First-principles data

surface decomposition of SiClI<sub>2</sub>* to SiClI* + I* on the Si termination of NiSi<sub>2</sub>(111) by rev-vdW-DF2 -> Si-I distance in the transition state (breaking bond) 3.28 Å, magnitude of the transition state's imaginary frequency (rigid slab) 48 cm-1, net Bader charge on the adsorbate in the transition state -0.42 e, zero-point correction to the forward barrier -0.02 eV
adsorbed RuF5 + adsorbed Al → adsorbed RuF4 + adsorbed AlF on Al-terminated RuAl(100) by rev-vdW-DF2 (remark: this method missed its lab check; the saddle is only one stage's, and another may be higher; DFT didn't follow the whole path) -> activation barrier from the separately adsorbed reactants 0.32 eV